Simulation summary

freestanding Hf<sub>0.5</sub>Zr<sub>0.5</sub>O<sub>2</sub> membrane with (001) faces and 4 cation layers, derived from the polar oIII polymorph (Pca2_1), polar axis c, Hf and Zr in alternate planes, with 2 H2O taken up on each face per 26 Å² cell by LDA on r2SCAN+rVV10 geometries (remark: not checked against measurements) -> bulk energy of the parent phase with respect to monoclinic P21/c bulk 43.9 meV per cation